Calculated properties

the aqueous cleavage of the Si-Sb bond of SiF3-SbH2 (a cluster model of antimony-doped silicon) by water (associative pathway in pure water, 3 extra explicit H2O) was studied in ωB97M-V/C-PCM//B3LYP-D4 (remark: this method missed its lab check), where its Gibbs energy barrier at 25 °C (largest rise from the reactants or any minimum reached first) equals 56.3 kJ/mol and its log10 of the Eyring rate per bond in s⁻¹ (25 °C, in pure water) equals 2.9. Within LC-ωPBE-D3(BJ)/SMD//B3LYP-D4, HF-mediated Ge–O bond scission in the SiGe model cluster GeH(SiH3)2-OH in water (microsolvated by 3 extra waters, 1 mol/L etchant, associative route) (remark: this method missed its lab check) is found to have a Gibbs energy barrier at 25 °C (largest rise from the reactants or any minimum reached first) of 60.7 kJ/mol and a log10 of the Eyring rate per bond in s⁻¹ (25 °C, 1 mol/L of etchant) of 2.2. Within LC-ωPBE-D3(BJ)/SMD//B3LYP-D4, Si–N bond cleavage by H3PO4 together with H3O⁺ in the silicon nitride cluster model Si(NHSiH3)2(OH)-NHSiH3 in aqueous solution (reactants plus 3 explicit H2O, preformed etchant complex conc. 1 M, associative mechanism) (remark: this method missed its lab check; ωB97M-V's Si-N barriers are far below those from measured etch rates) is found to have a Gibbs energy barrier at 25 °C (largest rise from the reactants or any minimum reached first) of 39.2 kJ/mol and a log10 of the Eyring rate per bond in s⁻¹ (25 °C, 1 mol/L of preassociated etchant) of 5.9. the aqueous cleavage of the Ge-Ge bond of Ge(OH)3-GeH3 (a cluster model of germanium) by HF with H3O⁺ (reactants plus 3 explicit H2O, preformed etchant complex conc. 1 M, associative mechanism) was studied in LC-ωPBE-D3(BJ)/SMD//B3LYP-D4 (remark: this method missed its lab check; ωB97M-V's barriers for Ge and SiGe are far above those from measured etch rates), where its Gibbs energy barrier at 25 °C (largest rise from the reactants or any minimum reached first) equals 195.3 kJ/mol and its log10 of the Eyring rate per bond in s⁻¹ (25 °C, 1 mol/L of preassociated etchant) equals -21.4. oxidation of the Si-H bond of SiH2(SiH3)-H by peracetic acid in HF-containing aqueous solution, SiH2(SiH3)-H modelling Si (microsolvated by 3 additional waters, 1 M etchant with its components preassociated, oxidation in a single step) was studied in ωB97M-V/C-PCM//B3LYP-D4 (remark: this method missed its lab check), where its Gibbs energy barrier at 25 °C (largest rise from the reactants or any minimum reached first) equals 150.3 kJ/mol and its log10 of the Eyring rate per bond in s⁻¹ (25 °C, 1 mol/L of preassociated etchant) equals -13.5. the Ge-O bond-breaking step in wet etching of GeO2 (modeled by the Ge(OH)3-OGe(OH)3 cluster) by liquid water (no further explicit waters, etchant at 1 mol/L, direct path with no adduct) was studied in r2SCAN-D4/SMD//B3LYP-D4 (remark: this method missed its lab check), where its Gibbs energy barrier at 25 °C (largest rise from the reactants or any minimum reached first) equals 91.4 kJ/mol and its log10 of the Eyring rate per bond in s⁻¹ (25 °C, in pure water) equals -3.2. the aqueous cleavage of the Si-Si bond of SiH2F-SiH3 (a cluster model of silicon) by water (helped by NH3) (3 further explicit waters, etchant at 1 mol/L, an alternative to the lowest path found, associative path) was studied in ωB97M-V/C-PCM//B3LYP-D4 (remark: this method missed its lab check), where its Gibbs energy barrier at 25 °C (largest rise from the reactants or any minimum reached first) equals 47.3 kJ/mol. Within ωB97M-V/C-PCM//B3LYP-D4, H2O2/F⁻ oxidation of the Si-H bond in the SiGe cluster model Si(GeH3)3-H, in water (1 mol dm⁻³ preassociated etchant, 3 further water molecules treated explicitly, oxidation in more than one elementary step) (remark: this method missed its lab check) is found to have a Gibbs energy barrier at 25 °C (largest rise from the reactants or any minimum reached first) of 131.2 kJ/mol and a log10 of the Eyring rate per bond in s⁻¹ (25 °C, 1 mol/L of preassociated etchant) of -10.2. the aqueous cleavage of the Si-H bond of Si-H at a corner of a ten-atom cage cut from silicon and capped with H, as on a (111) face (a cluster model of silicon) by water (helped by H3PO4) (microsolvated by 3 extra waters, 1 mol/L etchant, associative route) was studied in r2SCAN-D4/SMD//B3LYP-D4 (remark: this method missed its lab check), where its Gibbs energy barrier at 25 °C (largest rise from the reactants or any minimum reached first) equals 134.5 kJ/mol and its log10 of the Eyring rate per bond in s⁻¹ (25 °C, 1 mol/L of etchant) equals -10.8. the Al-O bond-breaking step in wet etching of Al2O3 (modeled by the AlCl2(H2O)-OAl(OH)2(H2O) cluster) by liquid water (+3 explicit H2O, pure H2O, hydrolysis) was studied in ωB97M-V/SMD//B3LYP-D4 (remark: this method missed its lab check; the metal has fewer neighbors than in many solids, so may react far more easily than its film; the metal may hold too few waters; ωB97M-V's barriers on metals are below measured ones; forms with a further bridge, which can be much lower, were left out), where its Gibbs energy barrier at 25 °C (largest rise from the reactants or any minimum reached first) equals 47.6 kJ/mol and its log10 of the Eyring rate per bond in s⁻¹ (25 °C, in pure water) equals 4.5. Within DLPNO-CCSD(T)/CBS//B3LYP-D4 plus ωB97M-V/SMD solvation, the Ge-Si bond-breaking step in wet etching of SiGe (modeled by the GeH2F-SiH3 cluster) by liquid water (direct pathway with no adduct intermediate, in pure water, 3 extra water molecules treated explicitly) (remark: this method missed its lab check; ωB97M-V's barriers for Ge and SiGe are far above those from measured etch rates) is found to have a Gibbs energy barrier at 25 °C (largest rise from the reactants or any minimum reached first) of 182.7 kJ/mol and a log10 of the Eyring rate per bond in s⁻¹ (25 °C, in pure water) of -19.2. the aqueous cleavage of the Si-Si bond of Si(OH)3-SiH2PH2 (a cluster model of phosphorus-doped silicon) by HF (3 further explicit waters, etchant at 1 mol/L, associative path) was studied in r2SCAN-D4/SMD//B3LYP-D4 (remark: this method missed its lab check), where its Gibbs energy barrier at 25 °C (largest rise from the reactants or any minimum reached first) equals 70.0 kJ/mol and its log10 of the Eyring rate per bond in s⁻¹ (25 °C, 1 mol/L of etchant) equals 0.5. the oxidation of the Si–H bond in the SiGe cluster model SiH(GeH3)(OH)–H by H2O2 in aqueous solution (explicit solvation by 3 extra waters, 1 molar etchant, oxidation in more than one elementary step) was studied in PBE0-D3(BJ)/SMD//B3LYP-D4 (remark: this method missed its lab check), where its Gibbs energy barrier at 25 °C (largest rise from the reactants or any minimum reached first) equals 106.2 kJ/mol and its log10 of the Eyring rate per bond in s⁻¹ (25 °C, 1 mol/L of etchant) equals -5.8. the HCl-assisted H2O2 oxidation of the Si-Si bond of the Si model cluster SiH(SiH3)F-SiH3 in aqueous solution (1 mol dm⁻³ preassociated etchant, 3 further water molecules treated explicitly, oxidation in more than one elementary step) was studied in PBE0-D3(BJ)/SMD//B3LYP-D4 (remark: this method missed its lab check), where its Gibbs energy barrier at 25 °C (largest rise from the reactants or any minimum reached first) equals 89.6 kJ/mol and its log10 of the Eyring rate per bond in s⁻¹ (25 °C, 1 mol/L of preassociated etchant) equals -2.9. Within LC-ωPBE-D3(BJ)/SMD//B3LYP-D4, H3PO4-induced splitting of SiF3-OSi(OH)3 (SiO2 model cluster) at its Si–O bond with H3O⁺ as co-reactant under aqueous conditions (reactants plus 3 explicit H2O, preformed etchant complex conc. 1 M, associative mechanism) (remark: this method missed its lab check) is found to have a Gibbs energy barrier at 25 °C (largest rise from the reactants or any minimum reached first) of 58.4 kJ/mol and a log10 of the Eyring rate per bond in s⁻¹ (25 °C, 1 mol/L of preassociated etchant) of 2.6. HF-mediated Mo–O bond scission in the MoO3 model cluster MoO2(OH)-OMoO2OH in water (6 additional explicit water molecules, 1 M etchant, alternative to the lowest pathway found, incoming group binds to the metal first) was studied in ωB97M-V/SMD//B3LYP-D4 (remark: this method missed its lab check; the metal has fewer neighbors than in many solids, so may react far more easily than its film; the metal may hold too few waters; ωB97M-V's barriers on metals are below measured ones; forms with a further bridge, which can be much lower, were left out), where its Gibbs energy barrier at 25 °C (largest rise from the reactants or any minimum reached first) equals 55.3 kJ/mol.